DFT results

Formula; Space group; System; Functional; Result
(100) ScZr3Ru4 surface; Im-3m; -; r²SCAN; specific surface energy 2.49 J/m2
Zr5BC4; I4/m; spin-orbit: if heavy; phonons alone in r²SCAN, at 300 K; "resistivity due to electron-phonon scattering at room temperature 11.51 μΩ-cm; electronic mean free path ℓ at room temperature from r²SCAN, with any spin–orbit coupling correction included 16.6 nm"
TlYSe2; R-3m; carriers: electrons; a model fitted to full electron-phonon transport (PBEsol, on bands fitted to HSE06's, with spin-orbit coupling); maximum n-type power factor (direction-averaged, from a model fitted to full matrix elements) 9.3 μW/(cm K²)
HfTaN2; Pbcm; -; r²SCAN; "shear modulus of elasticity 185 GPa; Young's modulus 464 GPa"
LiTi2N3; Cmcm; -; r²SCAN; "degree of cancellation of the positive thermal expansivity contribution by negative-γ phonon modes at room temperature (r2SCAN meta-GGA) 1 %; orientationally averaged coefficient of linear thermal expansion αL at room temperature from fully quasiharmonic r²SCAN calculations 9.4 10⁻⁶/K"
Bi2SeS2; R-3m; -; r²SCAN+rVV10; "calculated density 6.86 g/cm3; decomposition energy ΔEd (compound minus competing phases) 42 meV per atom; E_coh 3.20 eV per atom"
Na2MnO2; Immm; -; r²SCAN; atomic volume 12.9 Å³/atom
(10-14) W6Mo surface; R-3m; -; r²SCAN+D4; E_vac − EF 4.33 eV